First-principles data

When VNbC₂ (P4/mmm) is calculated with PBE, the N(E) within ~0.2 eV of EF is 0.529 states/eV per atom, the ⟨vF⟩ is 4.982 10⁵ m/s, the VRH shear modulus G is 203.0 GPa, the isotropic Young's modulus in the Voigt–Reuss–Hill (VRH) scheme is 495.7 GPa, the c11 is 561.2 GPa and the c12 is 209.7 GPa.
When Pb₂ZrTiO₆ (P4/mmm) (at 5 GPa) is calculated with LAK, the computed minimum direct band gap is 2.235 eV.
When SbB7N8 (P-6m2) (on the lattice of AlB7N8) is calculated with r2SCAN+rVV10, the N(E) within ~0.4 eV of EF is 0.055 states/eV per atom.
We ran PBE on HfCr₁₂Al₃ (P4/mmm) and found that its magnetic moment is 0.65 μB per atom.